DFT results

r2SCAN+rVV10 gives AuIn5Te8 in P-42m, No. 111 a net magnetic moment μ of 0.0 μB/atom.

r2SCAN predicts that CuTiTe2 in P21/m, No. 11 has a V/N of 24 Å^3/atom.

r2SCAN gives a H interstitial in orthorhombic Fe3B a binding energy (BE) of one additional H atom of -0.28 eV, a relaxation volume of one H interstitial of 1.5 Å³, a change in total magnetic moment of the cell on adding one H atom of -0.18 μB and a drop in the cell's total magnetization with one H atom added of 0.18 μB.

r2SCAN+rVV10 predicts that ZrPdSn in F-43m has a net magnetic moment μ of 0.0 μB/atom.

r2SCAN gives interstitial H in Zr3C2N in P-3m1 a change in total magnetic moment of the cell on adding one H atom of 0.00 μB.

r2SCAN+rVV10 predicts that Sb3AsTe3 in R3m, No. 160 has a V/N of 30 Å^3/atom.

r2SCAN+rVV10 predicts that InSiS3 in P-31m, No. 162 has a crystal elongation from the Wulff construction of 1, a Wulff shape flatness of 4.09, an area fraction of the dominant facet family in the Wulff shape of 63 %, a mean specific surface energy of the Wulff polyhedron of 0.29 J/m^2, a formation energy at a particle size of 5 nm of -0.666 eV/atom and an ECS sphericity of 0.69.

r2SCAN gives Ni7AlS16 in R-3, No. 148 a shear modulus of 65 GPa and a Young's modulus E of 158 GPa.

HSE06 predicts that CaB2C6 in P6/mmm, No. 191 has a theoretical energy gap of 0.0 eV.

HSE06 gives Na2BaTa2O7 in I4/mmm a theoretical Eg^dir of 3.92 eV.

r2SCAN+rVV10 gives Hg2UO4 in P21/c, No. 14 (spin-unpolarized) a V/N of 17 Å^3/atom.

G0W0 with spin-orbit coupling gives TlIn7Te4Se16 in I-4, No. 82 a theoretical energy gap of 2.0 eV.